Computed values

TiVBr$_{6}$ (space group No. 162) by r2SCAN+U+rVV10 -> energy above hull (E$_{hull}$) 20 meV/atom, volumetric mass density 4.22 g cm⁻³
V$_{2}$O$_{3}$ (vanadium(III) oxide) (space group No. 1) by r2SCAN+U -> mean Bader basin volume V$_{Bader}$ of V 8.0 Å^3, mean Bader basin volume V$_{Bader}$ of O 10.8 Å^3
SrRuOsP$_{2}$ (space group No. 119) by r2SCAN -> reflection dip wavelength λ$_{dip}$ 510 nm, reflectivity at the dip 36 %
IrPt3Ge4 (space group Pm) by r2SCAN -> intensity reflection coefficient at 450 nm 51 %, intensity reflection coefficient at 550 nm 49 %, intensity reflection coefficient at 633 nm 48 %, intensity reflection coefficient at 650 nm 48 %
Co$_{4}$Pt$_{5}$ (space group No. 139) by r2SCAN -> E$_{f}$ -0.1 eV atom⁻¹
KScS2 (space group R-3m) by HSE06 -> computed E$_{g}$ (direct) 3.71 eV, computed E$_{g}$^SOC 2.79 eV
La$_{3}$AsS$_{6}$ (space group No. 36) by r2SCAN+rVV10 -> DOS effective mass m$_{d}$* of the conduction band 3.0 m_e, N$_{C}$ (300 K) 1.3e+20 per cm³, splitting between the lowest and second-lowest conduction bands 0.00 eV, hole effective mass m$_{h}$* 1.4 m_e, density of states effective mass of holes 2.5 m_e, hole effective density of states (Nv) at 300 K 9.7e+19 per cm³
natrotantite (Na$_{2}$Ta$_{4}$O$_{11}$) by r2SCAN -> average Bader charge of Na 0.91 e, average Bader charge of Ta 3.07 e, average Bader charge of O -1.28 e
Zr$_{2}$Rh$_{2}$Al (space group No. 71) by r2SCAN -> g(E$_{F}$) 0.77 per eV per atom
ordered Zr$_{0.5}$Ti$_{0.5}$Rh$_{3}$ (space group No. 194) by r2SCAN -> interband ε$_{2}$ at 0.5 eV 107, interband ε$_{2}$ at 0.75 eV 73, interband ε$_{2}$ at 1 eV 59, interband ε$_{2}$ at 1.25 eV 36, interband ε$_{2}$ at 1.5 eV 32, interband ε$_{2}$ at 2 eV 32
Rb$_{2}$Tl$_{3}$I$_{5}$ (space group No. 12) by r2SCAN+rVV10 -> shortest Tl–I distance 3.38 Å, shortest Rb–I distance 3.72 Å
Rb$_{3}$MoF$_{6}$ (space group No. 14) by HSE06 -> computed E$_{g}$ (direct) 3.97 eV